At the r²SCAN level, an interstitial O2 molecule in amorphous In-Ga-Zn oxide (In:Ga:Zn = 2:1:2) (charge 0, O2 molecule with spin multiplicity 3, neither oxygen atom bound to a metal) (remark: a learned potential made the glass) shows a d(O–O) of 1.212 Å, a highest harmonic vibrational frequency of the defect atoms (host fixed) of 1524 1/cm and an average partial charge of that oxygen from Bader analysis of -0.07 e.

According to r²SCAN, (O2)_i in a-GaZnO (Ga:Zn = 5:1) (charge -2, as a peroxide ion, with O bonded to Ga at 1.89 Å, and O bonded to Ga at 1.94 Å, Zn at 2.16 Å) (remark: a learned potential made the glass) has a d(O–O) of 1.510 Å, a highest harmonic vibrational frequency of the defect atoms (host fixed) of 837 1/cm and an average partial charge of that oxygen from Bader analysis of -0.70 e.

According to r²SCAN, an interstitial O2 molecule in amorphous Ga-Zn oxide (Ga:Zn = 1:1) (charge -2, as a peroxide ion, with O bonded to Ga at 2.01 Å, Zn at 2.14 Å, and O bonded to Zn at 1.97 Å, Ga at 1.98 Å) (remark: a learned potential made the glass) has a d(O–O) of 1.476 Å, a highest harmonic vibrational frequency of the defect atoms (host fixed) of 898 1/cm and an average partial charge of that oxygen from Bader analysis of -0.71 e.